First-principles data

compound; space group; case; functional; remark; log₁₀[D(100 °C)/(m² s⁻¹)]; log₁₀[D(400 °C)/(m² s⁻¹)]; log₁₀[D(800 °C)/(m² s⁻¹)]; activation energy for diffusion from the Arrhenius slope at 400 °C [eV]; log10 D0 (D0 in m²/s, T = 400 °C)
titanium aluminide; P4/mmm; Cl diffusing interstitially, direction of minimum diffusivity, lying in the (001) plane; r²SCAN + harmonic transition-state theory; "not checked against measurements; run without spin, though r2SCAN would give the crystal moments; most of the impurity would be trapped at vacancies, so a measured diffusivity would be lower"; -29.0; -18.7; -13.9; 1.71; -5.9